Crystal, Case, Theory, Remark, Result
Cl:Si(001)-2×1, "reaction GeCl2(g) + Cl* → GeCl3* (insertion in a surface bond) at a surface Ge atom next to Si, cell area 2.36 nm²", transition-state theory on HSE06-D3(BJ)//r2SCAN+rVV10 with a CCSD(T) cluster correction, not checked against measurements, "log10 of the rate constant of crossing the barrier in s⁻¹ (from the adsorbed state, 800 °C) 7.8; log10 of the rate constant of crossing the barrier in s⁻¹ (from the adsorbed state, 1000 °C) 8.4"
hydroxylated (1̄11) face of monoclinic-phase HfO₂ bearing 2.3 terminal and 2.3 bridging OH groups per square nanometer, "surface Hf atom (bonded to 6 O, and to N of the adsorbate; 1.9 Å below the adsorbate-free surface's top heavy atom) beside intact adsorbed aniline, adsorption density 0.76 nm⁻²", r2SCAN ΔSCF on r2SCAN+rVV10 geometries, "its lab check passed, but had no case like this; less sure for a transition metal in a compound", core-level Hf 4f7/2 binding-energy shift (relative to the substrate's own line) -0.29 eV; initial-state part of the Hf 4f7/2 shift (relative to the substrate's own line) -0.32 eV; final-state (screening) part of the Hf 4f7/2 shift (relative to the substrate's own line) 0.03 eV